DFT-PBE run on TiSi (Cmmm), (010) surface, 12.3 Å film (remark: doubtful: it includes the strain energy of another functional's geometry) finished: γ_surf = 1.11 J/m2
DFT-PBE run on In4NP3(11-20) surface (R3m, rhombohedral), slab thickness = 4.1 Å finished: γ_surf = 0.38 J/m2
PET-MAD-S 1.6 (machine-learned potential) run on ScInN2 (P4/mmm), (110) surface, 9.1 Å film finished: γ_surf = 1.12 J/m2
DFT (LDA) run on wurtzite cadmium(II) telluride(10-10) surface, slab thickness = 15.8 Å (remark: doubtful: it includes the strain energy of another functional's geometry) finished: γ_surf = 0.32 J/m2
DFT-PBEsol run on bcc Fe (Im-3m), (001) surface, 7.0 Å film finished: γ_surf = 2.98 J/m2; vs expt.: Fe (δ, Im-3m): mean surface energy 1.91 J/m² (at melting point, in argon, zero creep)
DFT (LDA) run on TaVRu2 (P4/mmm), (110) surface, 8.3 Å film (remark: doubtful: it includes the strain energy of another functional's geometry) finished: γ_surf = 3.10 J/m2
PET-OMAD-S (machine-learned potential) run on GeSiN2O(001) surface (P2_1, monoclinic), slab thickness = 19.2 Å finished: γ_surf = 1.56 J/m2
DFT (LDA) run on AlGaN2(11-20) surface (P3m1, trigonal), slab thickness = 9.4 Å finished: γ_surf = 2.34 J/m2
rigid-ion Morse (force field) run on GeSiO4(010) surface (P2_1/c, monoclinic), slab thickness = 8.7 Å finished: γ_surf = 1.89 J/m2
DFT-PBE run on theta-Al2O3 (C2/m), (100) surface, 17.4 Å film finished: γ_surf = 0.61 J/m2; vs expt.: Al2O3 (phase not stated): mean surface energy 0.905 J/m² (face)
DFT-PBEsol run on Al2NiMn(110) surface (P4/mmm, tetragonal), slab thickness = 5.9 Å (remark: doubtful: it includes the strain energy of another functional's geometry) finished: γ_surf = 2.07 J/m2
MACE-MPA-0 (machine-learned potential) run on chalcopyrite CGSe(110) surface, slab thickness = 3.9 Å finished: γ_surf = 0.31 J/m2